Compound; Symmetry; Case; Method; Remark; Result; observed
PbMgS2; P3m1, #156; -; LDA; -; hole mass (harmonic mean over directions) 0.612 m_e; -
BaAgAs; P63/mmc; +3% biaxial strain in the (10-10) plane; HSEsol; -; theoretical band gap 0.3 eV; -
Co3Pb2S2; R-3m, #166; -; optB88-vdW; -; volume 17 Å³ per atom; -
PtS; P42/mmc, #131; -; PET-MAD-S 1.6 (machine-learned potential); -; lowest optical phonon at the zone centre (negative if imaginary) 107.7 cm⁻¹; -
InAlO3; R-3c, #167; -; PBE; -; volume 10 Å³ per atom; -
Ti2Ag; P63/mmc, #194; fixed Ti2Ga cell; PW91; -; "density of states within about 0.2 eV of the Fermi level 1.373 states/eV per atom; spin polarisation near the Fermi level 10.39 %; largest spin moment on one atom 0.682 μB"; -
Au6GaAlH12; R-3m, #166; -; PBEsol; -; energy of formation 0.4 eV per atom; -
Sn2Ge3Si3; Cm, #8; -; PET-OMat-S (machine-learned potential); -; energy of formation 0.1 eV per atom; -
In2Sc3Al3N8; Cm, #8; -; SevenNet-0 (machine-learned potential); -; energy of formation -1.1 eV per atom; -
Mg2Pb3Se5; I4/mmm, #139; -; LDA; -; theoretical smallest direct gap 0.634 eV; -
Sn4Ge2HfSiO16; Fmmm, #69; -; r2SCAN; -; theoretical smallest direct gap 2.127 eV; -
YScIn2N4; R-3m, #166; R-3m-type order, 33% pairs of dissimilar atoms; r2SCAN; doubtful: it includes the strain energy of another functional's geometry; energy relative to the R3m order 0.193 meV/atom; -
MnCo2NiAl4; Cmmm; Cmmm order with 71% unlike pairs; WC; -; net moment 0.1 μB per atom; -
Sn2GeSi5; Cmm2; -; MACE-MPA-0 (machine-learned potential); without LO-TO splitting; top optical phonon 385 cm⁻¹; -
InGa4BN6; Cm, #8; -; GFN1-xTB (tight binding); without LO-TO splitting; top optical phonon 852 cm⁻¹; -
BaFeV3O10; P-1, #2; -; r2SCAN; -; largest spin moment on one atom 3.950 μB; -
HgAs2O6; P-31m; +0.75% biaxial strain in the (0001) plane; PBEsol; -; strain normal to the (0001) plane -0.742 %; -
tetragonal perovskite KNbO3; -; biaxial ε_∥ = +0.75%, (001) plane; LDA; -; theoretical smallest direct gap 2.285 eV; -
1T-SnSe2; P-3m1, #164; -; PBE+D3(BJ); -; "lattice constant a 3.835 Å; lattice constant c 6.000 Å; density 6.013 g/cm³; mean distance to the nearest neighbour 2.727 Å; shortest distance from Sn to its first shell of neighbours 2.727 Å; longest distance from Sn to its first shell of neighbours 2.727 Å"; a = 3.811 Å (CdI2 type (C6)), density = 6.01 g/cm³ (trigonal)
Ni2AlSe2; I4/mmm, #139; fixed Ni2TlSe2 cell; LAK; -; density of states within about 0.2 eV of the Fermi level 0.979 states/eV per atom; -
MnNiP2S6; -; sheet, uniaxial ε = +1% along the shortest lattice translation; PBE; -; "largest spin moment on one atom 4.298 μB; energy relative to the unstrained cell 0.561 meV/atom; uniaxial stress, positive in tension 0.637 N/m"; -
Ba3SrTa2O9; P-3m1, #164; biaxial ε_∥ = +0.8%, (11-20) plane; PBEsol; -; mean electron mass 0.69 electron masses; -
TaMo2N3; P-3m1, #164; 9 GPa; SCAN; -; density of states within about 0.2 eV of the Fermi level 0.534 states/eV per atom; -
Pt3NiGe2Si2; Pm, #6; -2.4% uniaxial deformation along [001]; revPBE; -; theoretical band gap 0.0 eV; -
BC2P; Pmm2; -; revPBE; -; energy of formation 0.2 eV per atom; -
VWCO; R3m, #160; -; PET-OMAD-S (machine-learned potential); -; lowest optical phonon at the zone centre (negative if imaginary) 182.6 cm⁻¹; -
TaNbP2; Pmm2, #25; biaxial ε_∥ = -3%, (001) plane; PET-OMAD-S (machine-learned potential); -; "energy relative to the unstrained cell 30.95 meV/atom; mean in-plane stress, positive in tension -10.80 GPa"; -
InGa3Se3S; P3m1; -; r²SCAN+D3(BJ); -; "lattice constant a 3.770 Å; lattice constant c 16.18 Å; density 4.944 g/cm³; mean distance to the nearest neighbour 2.468 Å; shortest distance from Ga to its first shell of neighbours 2.391 Å; longest distance from Ga to its first shell of neighbours 2.611 Å"; -
MnZn3; Pm-3m, #221; -; LAK; not the ground state; net moment 0.9 μB per atom; -
Ti3VSi4; Pmmm, #47; uniaxial ε_[100] = +2.4%, ε_⊥ = 0; PW91; -; theoretical band gap 0.0 eV; -
rhodochrosite (MnCO3); -; biaxial ε_∥ = -3%, (0001) plane; PBE; -; "largest spin moment on one atom 4.470 μB; energy relative to the unstrained cell 13.19 meV/atom; mean in-plane stress, positive in tension -6.510 GPa"; unstrained MnCO3 (calcite, R-3c): ordered moment = 5 μB (for Mn)
KLaTi2O6; P4/mmm; -; B3LYP; -; theoretical band gap 3.5 eV; -